{"compound": "orthorhombic Li2NiO2", "method": "r2SCAN+U", "average on-site force constant of Li [N/m]": 83, "average on-site force constant of Ni [N/m]": 354, "average on-site force constant of O [N/m]": 232}
{"compound": "BiAuO3", "space_group": "Pbcm, orthorhombic", "method": "r²SCAN", "average on-site force constant of Bi [N/m]": 141, "average on-site force constant of Au [N/m]": 470, "average on-site force constant of O [N/m]": 180}